Computed values

* orthorhombic Ti3Ni4Ge2Sn2 (space group Immm): TM (remark: doubtful: it includes the strain energy of another functional's geometry) energy of formation -0.45 eV per atom
* rhombohedral HgNa4P2 (11-20) (space group R-3m), 12.4 Å thick film: HSE06@PBE theoretical band gap 1.32 eV
* monoclinic AsS2 (space group P21), substitutional Ir impurity at the As site (site 3 of 4), substituted fraction x = 1/8: rVV10 theoretical widest gap near the Fermi level 0.436 eV, theoretical gap between filled and empty levels 0.436 eV
* monoclinic In2Cu3Pd4 (space group C2/m): PBEsol density of states within about 0.2 eV of the Fermi level 0.372 states/eV per atom, shear modulus (Hill average) 38.57 GPa, Young's modulus (Hill average) 107.1 GPa, Poisson's ratio (Hill average) 0.388, longitudinal speed of sound in a polycrystal 4.449 km/s, transverse speed of sound in a polycrystal 1.902 km/s
* LaNiAgSi2 (space group P4/nmm), neutral Ag vacancy, 30-atom cell, from the pure elements: HSE06 (remark: doubtful: it includes the strain energy of another functional's geometry) defect formation energy 1.67 eV
* tetragonal ScBa2O4 (001) (space group I4/mmm), 13.2 Å thick film: LDA theoretical band gap 0.00 eV
* hexagonal Ga3PtMg3Ge2 (space group P-62m), substitutional As impurity at the Ge site, 25% As doping: LDA density of states within about 0.4 eV of the Fermi level 0.223 states/eV per atom
* monoclinic La4N2O3 (010) (space group C2/m), 3.7 Å thick film: r2SCAN surface energy 0.86 J/m²
* orthorhombic Ni3AsS (010) (space group Pmc21), 12.9 Å thick film: MS-PBEl (remark: doubtful: it includes the strain energy of another functional's geometry) surface energy 0.58 J/m²
* half-Heusler IrTiAs (110), 8.3 Å thick film: HISS+SOC (remark: doubtful: it includes the strain energy of another functional's geometry) surface energy 2.03 J/m²
* tetragonal Zn11Sr (space group I41/amd): vdW-DF2 (remark: doubtful: it includes the strain energy of another functional's geometry) energy of formation -0.06 eV per atom
* trigonal Al3AgNi (space group P3m1): r2SCAN density of states within about 0.4 eV of the Fermi level 0.207 states/eV per atom